The (110) face of orthorhombic Si₂CGe [Pmn2₁] (9.2 Å film) was studied in revPBE, where its electronic density of states near the Fermi level (within about 0.2 eV) equals 0.230 states/eV per atom.

trigonal Ga₂InAsSb₂ [P3m1] was studied in PBEsol+D3(BJ), where its electronic density of states near the Fermi level (within about 0.2 eV) equals 0.079 states/eV per atom.

Within GGA-PBE, B2 PtAl [Pm-3m] is found to have an electronic density of states near the Fermi level (within about 0.2 eV) of 0.334 states/eV per atom.

The (101) face of tetragonal nickel thallium selenide Ni₂TlSe₂ [I4/mmm] (7.3 Å film) was studied in r²SCAN, where its electronic density of states near the Fermi level (within about 0.2 eV) equals 0.947 states/eV per atom.

trigonal InBP₂ [P3m1] was studied in optB86b-vdW, where its electronic density of states near the Fermi level (within about 0.2 eV) equals 0.089 states/eV per atom.

The (001) face of monoclinic Ta₆Mo intermetallic [C2/m] (21.7 Å film) was studied in r²SCAN, where its electronic density of states near the Fermi level (within about 0.2 eV) equals 1.019 states/eV per atom.

Within r²SCAN, monoclinic ordered Zr₀.₂Ti₀.₈N [C2/m] is found to have an electronic density of states near the Fermi level (within about 0.2 eV) of 0.398 states/eV per atom.

Within WC, orthorhombic tungsten molybdenum silicide W₂MoSi₆ [Immm] (remark: doubtful) is found to have an electronic density of states near the Fermi level (within about 0.2 eV) of 0.089 states/eV per atom.